First-principles data

monoclinic ordered Sc₀.₇₅In₀.₂₅N (space group C2/m, No. 12), ε_biax = -1% in the (001) plane | DFT-PBE | CBM effective mass 0.45 m₀
cubic double perovskite strontium gallium tantalate | RPBE | CBM effective mass 1.10 m₀
TaNbO5 (space group Pmm2), -1% biaxial strain in the (001) plane | DFT-PBE | CBM effective mass 0.59 m₀
orthorhombic sodium nitrite (NaNO₂) (space group Imm2, No. 44), uniaxially strained by +2% along [010] | PBEsol+D3 | CBM effective mass 2.86 m₀
trigonal ordered In₀.₅Ga₀.₅N (space group P3m1, No. 156), uniaxially strained by -0.5% along [0001] | revPBE | CBM effective mass 0.06 m₀
Si2GeO6 (space group C2), +1.5% biaxial strain in the (001) plane | DFT-PBE | CBM effective mass 0.55 m₀
monoclinic HfPtS₄ (space group P2/m, No. 10), ε_biax = +0.75% in the (100) plane | rev-vdW-DF2 | CBM effective mass 0.42 m₀
MgCu2SnS4 (space group I-4) | optB88-vdW | CBM effective mass 0.10 m₀
cubic double perovskite Rb₂KBiF₆ | DFT-PBE | CBM effective mass 2.54 m₀
monoclinic ordered WSe₁.₇₅Te₀.₂₅ (space group Cm, No. 8) | DFT (LDA) (remark: doubtful: the k-points may have missed a band edge, or a crossing of bands) | CBM effective mass 0.44 m₀
triclinic lithium ditungstate (Li₂W₂O₇) (space group P1̄, No. 2), ε_biax = -2% in the (001) plane | DFT-PBEsol | CBM effective mass 3.31 m₀
orthorhombic tin diiodide (SnI₂) (space group Pnma, No. 62) | r2SCAN+rVV10 | CBM effective mass 0.51 m₀
tetragonal Hf₂SnSiO₈ (space group I4̄m2, No. 119) | DFT-PBE | CBM effective mass 0.55 m₀
orthorhombic Pt₃ZnO₆ (space group Cmmm, No. 65), uniaxially strained by +0.5% along [100] | DFT-PBEsol (remark: doubtful) | CBM effective mass 1.42 m₀
cubic rubidium lead tribromide, under an applied pressure of 4 GPa | SCAN | CBM effective mass 0.16 m₀
In2Sn2O7 (space group C2/m), at 6 GPa | DFT-PBEsol | CBM effective mass 0.20 m₀